crystal & system & method & remark & segregation energy from the same sort of site in bulk Al3Sc (negative if bound) at the most stable site [eV] \\
\hline
Mn substituting for Al at the Σ5 (310)[001] symmetric tilt grain boundary in L12 Al3Sc & 0.95 solute atoms per nm² & r2SCAN & not checked against measurements & -1.12 \\